Within GGA-PBE, AgCuO2 (No. 12) is found to have a density of states within about 0.2 eV of the Fermi level of 0.379 states/eV per atom and a mean Fermi velocity of 2.029 10⁵ m/s. The (100) surface plane of VTaO4 (No. 119) (5.8 Å thick layer) was studied in r2SCAN+rVV10, where its density of states within about 0.2 eV of the Fermi level equals 0.227 states/eV per atom, its spin polarisation near the Fermi level equals 66.78 % and its largest spin moment on one atom equals 1.674 μB.